{"formula": "rhombohedral ordered PdSe0.25S1.75", "sg": "R3", "xc": "MACE-MPA-0 (machine-learned potential)", "remark": "doubtful: the cell and its end members may not have kept one structure", "mixing enthalpy with respect to Pa-3 PdSe2 and Pa-3 PdS2 [meV per atom]": 11.10}